Compound & Functional & Distance to the nearest Ir atom (at the easiest hop's saddle) [Å] & Height above the clean surface's outermost atom (at the easiest hop's saddle) [Å] & Bader charge (at the easiest hop's saddle) [e] & Magnitude of its Hirshfeld spin moment (at the easiest hop's saddle) [μB] \\
\hline
isolated Pt adatom on Ir(111) under 1.5% biaxial compressive strain & r2SCAN+rVV10 & 2.49 & 2.08 & -0.14 & 0.00 \\